{"compound": "perovskite CaTiO3 with 2 La for Ca and 2 Al for Ti in 8 formula units", "system": "one quasi-random cell, stress-free", "method": "HSE06 on r²SCAN+rVV10 geometries", "remark": "not checked against measurements; the perovskite cell's tilts and polarity may come from its cation order", "ΔE vs. 0.75 CaTiO3 (perovskite) + 0.25 LaAlO3 (perovskite) [meV per formula unit]": 42.3}